DFT results

With HSE06, we obtain for CdSbS2Br in C2/m a calculated band gap of 2.33 eV.
Calculations on Ni2Po2Cl in R-3m with r2SCAN yield a phonon-limited resistivity at 300 K along the best direction of 17.53 μΩ cm, a ratio of the highest to the lowest resistivity by direction of 15.83, a phonon-limited resistivity at 77 K by Ziman's formula in r2SCAN of 5.05 μΩ cm, a rise of the phonon-limited resistivity with temperature at 300 K in r2SCAN of 0.35 % per K, a Drude lifetime of the electrons at 300 K in r2SCAN of 15.4 fs and a plasma energy in r2SCAN of 3.53 eV.
Calculations on DyScCuAg3 in P4mm with r2SCAN yield a density of 8.71 g/cm³, an energy above competing phases of 42 meV/atom and a states at Fermi level of 0.36 per eV per atom.
Calculations on Mg3Ga4Se6S3 in P-3m1 with HSE06 yield a calculated least direct gap of 1.46 eV.
Calculations on Zr2SeS2 in Cc with r2SCAN yield a density of 5.12 g/cm³, an energy above competing phases of 37 meV/atom, a cohesive energy of 5.70 eV/atom and a states at Fermi level of 0.45 per eV per atom.
With r2SCAN+rVV10, we obtain for BiO in P-3m1 a volume of 20.3 Å³ per atom.
With r2SCAN, we obtain for NaBeH3 in Pm-3m a density of 1.58 g/cm³ and a cohesive energy of 2.49 eV/atom.
With r2SCAN, we obtain for HoB2C2 in P4/mbm an energy of formation of -0.53 eV per atom.
With HSE06, we obtain for CsCdScSe3 in Cmcm a calculated least direct gap of 2.69 eV.
With r2SCAN, we obtain for BaCuTe2 in P4/nmm (wavelength: 633, thickness: 10) a chroma C* of 13, a share of sunlight that a flat surface absorbs of 53 %, a transmittance of daylight through a film 10 nm thick of 69 %, a width of the hyperbolic range of photon energy of 1.06 eV and a contrast of the reflectance between polarisations at 633 nm of 7 points.
Calculations on Mg2InB3 in P-6m2 with r2SCAN yield an energy of formation of -0.14 eV per atom.
Calculations on Ba2MgMoO6 in Fm-3m with DD-r2SCANH with spin-orbit coupling yield an excess of the least direct gap over the band gap by DD-r2SCANH of 0.06 eV.
Calculations on Be2ZrF8 in I-4 (temperature: 300) with PBEsol yield a lattice thermal conductivity in its best direction at 300 K by the Boltzmann equation in PBEsol of 6.82 W/(m K), a lattice thermal conductivity in PBEsol at 300 K in the worst direction of 4.94 W/(m K), a ratio of the lattice thermal conductivity in PBEsol at 300 K in the best direction to that in the worst of 1.4, a mean lattice thermal conductivity with one isotope of each element at 300 K by the Boltzmann equation in PBEsol of 6.21 W/(m K), a mean width of the phonons, as a share of their frequency, at 300 K by the Boltzmann equation in PBEsol of 1.9 % and a free path beyond which half of the heat is carried at 300 K by the Boltzmann equation in PBEsol of 36.7 nm.
Calculations on NaY2PS2 in P-3m1 with r2SCAN yield an energy of formation of -2.05 eV per atom.
With r2SCAN+rVV10, we obtain for CsRh2P2 in I4/mmm an energy of formation of -0.86 eV per atom.
With r2SCAN, we obtain for BaYAgO3 in C2/m a density of 6.63 g/cm³, an energy above competing phases of 86 meV/atom and a cohesive energy of 5.48 eV/atom.